First-principles data

Task: estimate the hybrid DFT (HSE06) result for a N vacancy complexed with Y replacing Al in wurtzite AlN (charge -2, spin 1/2, about Cs symmetry, nucleus: N with 4 Al at 1.86 to 1.94 Å, 4.19 Å from the atom with the most spin, mean of 2 alike).
Answer: ¹⁴N Fermi contact hyperfine constant 4.92 MHz, ¹⁴N anisotropic hyperfine constant b (A∥ = a + 2b) 0.69 MHz, CQ(¹⁴N) -0.30 MHz, quadrupolar asymmetry parameter ηQ 0.25, local spin population from Voronoi analysis 0.013 electrons and site-projected net spin of s character (PAW sphere) 0.002 electrons

Q: What does DD-PBE0 on HSE06 geometries give for F on N's site next to Li on Ga's site in wurtzite GaN [P63mc] (charge +1, spin 1/2, about Cs symmetry, nucleus: N with 4 Ga at 1.95 to 1.96 Å, 3.0 Å from the atom with the most spin, mean of 2 alike)?
A: The ¹⁴N Fermi contact hyperfine constant is 3.34 MHz, the ¹⁴N anisotropic hyperfine constant b (A∥ = a + 2b) is 2.72 MHz, the CQ(¹⁴N) is 0.29 MHz and the local spin population from Voronoi analysis is 0.048 electrons.